First-principles data

initially clean bixbyite In2O3(111) with 6.8 O atoms per nm² each replaced by 2 Cl, 1.78 nm^2 surface supercell by rev-vdW-DF2//r2SCAN+rVV10 (remark: a rebuilt layer, which a real surface needn't reach) => shift of the vacuum level from the unmodified surface (against the potential deep in the slab) 1.16 eV
gas-phase silylation TS for Ti(CH3)Cl3 + Si2H6 → Ti(SiH3)(CH3)Cl2 + SiH3Cl, on the singlet surface by ωB97X-D3(BJ) => magnitude of the imaginary frequency 308 cm-1, Ti-Si distance (additional bond between the two reactants) 3.07 Å, Ti-Si Mayer bond order (additional bond between the two reactants) 0.20, total Hirshfeld charge on the first reactant's atoms -0.09 e
3C-SiC in F-43m, W on Si's site by HSE06 hybrid DFT => distance from the W atom to its nearest neighbour, C (charge +2) 1.94 Å, displacement of the W atom from the lattice site (charge +2) 0.01 Å, distance from the W atom to its nearest neighbour, C (charge +1) 1.98 Å, displacement of the W atom from the lattice site (charge +1) 0.01 Å, distance from the W atom to its nearest neighbour, C (charge 0) 2.02 Å, displacement of the W atom from the lattice site (charge 0) 0.02 Å
Al3Sc in Pm-3m, interstitial F, under 1 bar each of HF and H2, if no compound forms by PBEsol on rescaled r2SCAN geometries (remark: not checked against measurements) => log10 of the solubility in F atoms per host atom (100 °C) -15.6, log10 of the solubility in F atoms per host atom (400 °C) -10.4, log10 of the solubility in F atoms per host atom (800 °C) -7.8
fluorinated monoclinic ZrO2(-111), with 18.0 F per nm², ligand transfer F* + GaCl3 → Cl* + GaFCl2, which hands Cl to a top Zr atom (originally bonded to 5 F and 3 O), 1.33 nm² cell by ωB97M-V//r2SCAN+rVV10 (remark: not checked against measurements; other bonds change too; the starting site has a lower form; the surface is metastable, as it has a lower form) => reaction energy (from the separated reactants to the separated products) 0.77 eV, reaction energy (from the separated reactants to the adsorbed products, before desorption) -0.60 eV, desorption energy of the gaseous product 1.37 eV
electron-impact ion-pair formation from gas-phase Ir(CO)(NO) producing Ir(NO)⁻ and CO⁺ by CCSD(T)//ωB97X-D3(BJ) (remark: not checked against measurements; some of this molecule's thresholds have a large triples correction) => thermochemical threshold energy at 0 K 14.84 eV
AlH(CH3)2* dissociation into AlH(CH3)* and CH3* on the Al/Rh-terminated RhAl(110) surface by r2SCAN+rVV10//rev-vdW-DF2 (remark: the same calculation in rev-vdW-DF2 missed its lab check; only an estimate, as no saddle converged) => energy of the transition state relative to the gas-phase reactant -2.58 eV
amorphous HfO2 with 6.7 OH/nm², tetrakis(ethylmethylamido)hafnium adsorbed on a full inhibitor layer of aniline (bound by aniline + OH* → C6H6N* + H2O; 4.2 per nm²), less one molecule per cell,, 1.19 nm² surface unit cell, gas-phase pressure of 10 Pa by transition-state theory on rev-vdW-DF2//r2SCAN+rVV10 (remark: not checked against measurements; crowded by its periodic images; one patch of a glass that a learned potential made; with estimated vibrations) => log10 of the equilibrium fractional coverage by the intact molecule, ignoring reactions (250 °C) -9.8
amorphous-phase InGaZnO4, 14 non-hydroxyl O atoms (those within 4 Å of the defect) at interstitial H (charge -1; as a hydroxyl; nearest metals Ga at 2.6 Å, Zn at 2.6 Å, Zn at 2.8 Å, In at 2.9 Å and In at 3.1 Å) by r2SCAN meta-GGA (remark: not checked against measurements; a learned potential made the glass; metals trap two of the electrons, and in HSE06 such forms are almost never as stable as charge +1; without the cell's charged background, about 0.2 eV higher per unit of positive charge) => mean initial-state O 1s binding-energy shift (relative to the same atoms without the defect) -0.05 eV
diamond-cubic Ge in Fd-3m, Fe on Ge's site, net spin 5 μB at charge -1 and 4 μB at charge -2 by HISS => mass-weighted displacement ΔQ between the charge states (-1/-2) 0.84 amu^½ Å, largest displacement of an atom between the charge states (-1/-2) 0.02 Å
clean Ru(0001) compared with amorphous SiO2 with an OH density of 4.1 nm⁻², initial uptake of bis(cyclopentadienyl)ruthenium after the inhibitor bis(dimethylamino)dimethylsilane (100 Pa; a layer with a one-molecule gap in each cell wherever it stays), precursor pressure of 10 Pa by transition-state theory on r2SCAN+rVV10 (no better than guessing on published processes) (remark: this method missed its lab check on sticking probabilities; first steps on ideal surfaces, not a film's selectivity; one patch of a glass that a learned potential made; the slab has a lower form; this approach missed its lab check on selectivity; uptake on Ru(0001) is rough; uptake on SiO2 may be too high) => log10 of the uptake rate on Ru(0001) over that on SiO2 (150 °C) 24.8, log10 of the uptake rate on Ru(0001) over that on SiO2 (250 °C) 21.0, log10 of the uptake rate on Ru(0001) over that on SiO2 (350 °C) 18.4
I/Ir(111) with 1.3 I atoms nm⁻² adsorbed on the originally clean surface, 0.76 nm^2 surface supercell by r2SCAN+rVV10 => mean Bader charge (added I bonded to 3 Ir, in an fcc hollow) 0.04 e, mean I-Ir bond length (added I bonded to 3 Ir, in an fcc hollow) 2.697 Å
H2* + Cl* → HCl* + H* over Mo(110) at an Cl precoverage of 8.9 per nm², cell cross-section 1.12 nm^2 by r2SCAN+rVV10//rev-vdW-DF2 (remark: the same calculation in rev-vdW-DF2 missed its lab check on clean surfaces' barriers; the layer rearranges into a higher form than its reference, and a lower one may exist; the barrier may be too high, as the path starts above the reactants' lowest state) => reverse activation barrier from the separately adsorbed products 0.83 eV
Si(100)-(2×1):NH2,H (1 NH2 + 1 H per dimer, all NH2 on one side of the row), reaction N-H* + Si2Cl6 → N-Si(SiCl3)Cl2* + HCl (first ligand exchange; SiCl3 = trichlorosilyl), slab area 1.18 nm² per cell by HSE06-D3(BJ)//r2SCAN+rVV10 with a ωB97M-V cluster correction (remark: not checked against measurements) => adsorption energy before reaction (negative if bound) -0.84 eV, reaction energy (from the separated reactants to the separated products) -0.41 eV, reaction energy (from the separated reactants to the adsorbed products, before desorption) -1.26 eV, desorption energy of the gaseous product 0.84 eV
Cu substituting Al at the metastable Σ5 (310)[001] symmetrical tilt grain boundary of θ-CuAl2, 0.91 nm² per antisite atom by r2SCAN meta-GGA (remark: not checked against measurements) => Rice-Wang change in the work of separation per antisite atom (negative if embrittling) (antisite atom left where the cleavage finds it) 0.45 eV, change in the work of separation per area (antisite atom left where the cleavage finds it) 0.08 J/m², free-surface segregation energy from a substitutional site in bulk CuAl2 (negative if bound) (antisite atom left where the cleavage finds it) -0.30 eV
an isolated pair of neutral F and Mn atoms, lowest electronic state found, relative to the separate atoms by scalar-relativistic Hartree-Fock (remark: not checked against measurements) => interaction energy (0.9 Å apart) 54.63 eV, interaction energy (1 Å apart) 35.47 eV, interaction energy (1.1 Å apart) 21.10 eV, interaction energy (1.2 Å apart) 11.78 eV, interaction energy (1.3 Å apart) 5.813 eV, interaction energy (1.4 Å apart) 1.673 eV
W3O8 in #55 by RPBE//rev-vdW-DF2 (remark: not checked against measurements) => harmonic enthalpy of formation at 298 K (from solid W and O2 gas at 1 bar) -1.924 eV/atom
amorphous SiO2 with 4.1 OH/nm², band of the symmetric C-H stretch of CH3 bonded to Si (3 modes per cell) at the reacting site after the step O-H* + SiMe3(OEt) → O-SiMe3* + EtOH, supercell cross-section 1.5 nm² by r2SCAN+rVV10 (remark: not checked against measurements; one small patch, and a learned potential made the glass; the product may have lower forms) => infrared intensity (per cell, field normal to the surface) 3.0 km/mol
the gas-phase ion-pair formation e⁻ + SnH3(NCO) → SnH2(NCO)⁺ + H⁻ + e⁻ by CCSD(T)//ωB97X-D3(BJ) (remark: not checked against measurements) => thermochemical threshold energy at 0 K 10.24 eV
the gas-phase reaction W(vtms)(CO)5 → W(CO)5 + SiMe3(vinyl), vtms: vinyltrimethylsilane by a collision-limit estimate on ωB97M-V//PBE0-D3(BJ) (remark: not checked against measurements) => log10 of an upper bound on the high-pressure rate constant in s⁻¹ (200 °C) 3.2, log10 of an upper bound on the high-pressure rate constant in s⁻¹ (300 °C) 6.1, log10 of an upper bound on the high-pressure rate constant in s⁻¹ (400 °C) 8.1
amorphous AlN, one Ar atom, at one cell's bottleneck, in a ring of 6 Al and 6 N atoms, centred 1.91 Å from the nearest atom of the undisturbed glass, closest contact Ar to Al 2.25 Å by r2SCAN+rVV10 (remark: not checked against measurements; a learned potential made the glass; bonds of the glass change; a lower path may be missing) => barrier to permeation (highest point of the easiest path through the glass, relative to the free gas) 7.13 eV, zero-point correction to the barrier to permeation 0.04 eV
gas-phase dissociative ionization e⁻ + Rh(MeCp)(CO) → Rh(CO)⁺ + MeCp + 2 e⁻ by ωB97M-V//ωB97X-D3(BJ) (remark: not checked against measurements; a ground state's spin is unsure) => thermochemical threshold energy at 0 K 10.51 eV
*RuO4 → *RuO3 + *O on Ru(0001) predosed with hydrogen to 7.9 atoms nm⁻², cell cross-section 1.02 nm^2 by rev-vdW-DF2 (remark: this method missed its lab check on clean surfaces' barriers; no saddle, as the path falls straight to the products; the top lies below the separated reactants or products) => energy of the proposed path's top relative to the gas-phase reactant -4.38 eV
amorphous WO3 with 4.1 OH per nm² (a model of tungsten's native oxide), reaction MoCp2H2 → MoH(C5H5)2* + H* (MoCp2H2 = bis(cyclopentadienyl)dihydridomolybdenum), 1.46 nm² cell by r2SCAN+rVV10 (remark: an unconfirmed saddle; one patch of a glass that a learned potential made) => Bader charge of the reacting W atom at the transition state 2.77 e, Bader charge of the reacting O atom at the transition state -0.99 e, Bader charge of the reacting Mo atom at the transition state 1.49 e, Bader charge of the reacting H atom at the transition state -0.29 e
Co(tmeda)Cl2 adsorbed on Co/Si-terminated CoSi(100) precovered with 14.1 Si per nm², 1.56 nm² cell, tmeda: tetramethylethylenediamine by RPBE//rev-vdW-DF2 (remark: the same calculation in rev-vdW-DF2 missed its lab check on clean surfaces; the surface itself rearranges; an adsorbed state may be short-lived; it binds differently on the clean surface) => change in adsorption energy from the clean surface (positive if weaker) 1.10 eV
amorphous Al2O3 with 7.2 OH/nm², tetrakis(dimethylamido)molybdenum adsorbed on a full inhibitor layer of (dimethylamino)trimethylsilane (bound by SiMe3(NMe2) + H* → SiC3H9* + C2H7N; 2.7 per nm²), less one molecule per cell,, simulation cell cross-section 1.11 nm² by r2SCAN+rVV10 (remark: not checked against measurements; one patch of a glass that a learned potential made; the slab has a lower form) => molecular adsorption energy (negative if bound) -0.88 eV
wurtzite AlN with Sc on 50% of the cation sites, (0001) film at +2% biaxial strain, one quasi-random Al24Sc24N48 cell, uniform polarization reversal through the layered hexagonal structure by r2SCAN meta-GGA => spontaneous polarization (half the charge switched along c) 60.6 μC/cm²
CuAu-ordered Ga0.5Al0.5As, B at the As position (B_As), ordered phase of the alloy by DD-RSH-CAM (remark: a further charge may be stable) => highest stable charge 0.00 e, lowest stable charge -2 e
4H hexagonal CaGeO3, stress-free, space group P31c by r2SCAN+rVV10 (remark: not checked against measurements; the 4H hexagonal cell's phonons weren't tested) => mean bond length of Ca 2.399 Å, effective coordination number of Ca 6.4, mean bond length of Ge 1.902 Å, effective coordination number of Ge 6
SiO2/Si3N4 stack (structure 2), N dangling bond (backed by two Si) (charge 0; spin moment 1 μB; 5.1 Å into the amorphous Si3N4 from the interface; nearest its centre are N at 0.0 Å, Si at 1.7 Å and Si at 1.7 Å) in a stack by PBEsol on HSE06 geometries (remark: atoms' shifts narrowly missed their lab check; one small model of the interface) => initial-state N 1s binding-energy shift caused by the defect (one atom 0.0 Å from the defect's centre) 0.22 eV, initial-state Si 2p binding-energy shift caused by the defect (one atom 1.7 Å from the defect's centre, the lower in value of 2 sorts there) -0.19 eV, initial-state Si 2p binding-energy shift caused by the defect (one atom 1.7 Å from the defect's centre, the higher in value of 2 sorts there) -0.02 eV, initial-state N 1s binding-energy shift caused by the defect (one atom 2.5 Å from the defect's centre) 0.43 eV, initial-state N 1s binding-energy shift caused by the defect (one atom 2.7 Å from the defect's centre, the lower in value of 2 sorts there) -0.44 eV, initial-state N 1s binding-energy shift caused by the defect (one atom 2.7 Å from the defect's centre, the higher in value of 2 sorts there) 0.24 eV
the aqueous cleavage of the Sn-O bond of Sn(CH3)(OH)2-OSn(OH)2CH3 (a cluster model of a tin-oxo resist) by two HF, 3 further explicit waters, etchant at 1 mol/L, its parts already together, a path on which the metal first binds the new group by ωB97M-V/C-PCM//B3LYP-D4 (remark: this method missed its lab check; no saddle was found, so a constrained structure stands in for it; includes the metal's uptake of water; the metal may hold too few waters; forms with a further bridge, which can be much lower, were left out) => Gibbs energy of the third transition state relative to the separated reactants (Sn-F forms, 25 °C) -22.1 kJ/mol
gas-phase dissociative ionization e⁻ + Rh(EtCp)(C2H4)2 → Rh(C2H4)2⁺ + EtCp + 2 e⁻ by PBE0-D3(BJ)//ωB97X-D3(BJ) (remark: not checked against measurements; a ground state's spin is unsure) => thermochemical threshold energy at 0 K 10.23 eV